Calculations on the zinc indium oxide Zn2In2O5 [R3m] with DFT-r2SCAN yield a ν of the strongest IR band of 305 cm^-1, an intensity of the strongest IR band of 2114 km/mol, a total intensity of the IR-active modes of 5120 km/mol and an ω_LO,max of 728 cm^-1.
Calculations on Mg(H2PO4)2·2H2O [P21/c] with r²SCAN and r²SCAN+rVV10 yield an ion-clamped dielectric constant of 2.38, a phonon contribution to the static permittivity of 2.69, an index of refraction of 1.54, a birefringence of 0.055, a reflectance R (hν < E_g) of 0.046 and an electronic dipole polarizability of 13.8 Å³ per formula unit.
With HSE06 with spin–orbit coupling, we obtain for mobile electrons in calcium metaborate dihydrate [C2/c] a maximum S²σ/τ at 300 K of 3.1 ×10¹⁰ W/(m K² s), a maximum S²σ/τ at 600 K of 8.5 ×10¹⁰ W/(m K² s) and a maximum S²σ/τ at 900 K of 15 ×10¹⁰ W/(m K² s).
Calculations on wurtzite-stannite Ag2ZnSiS4 with DFT-r2SCAN yield a refractive index for light polarized along the a axis of 2.349, a n (E ∥ b) of 2.432 and a refractive index for light polarized along the c axis of 2.450.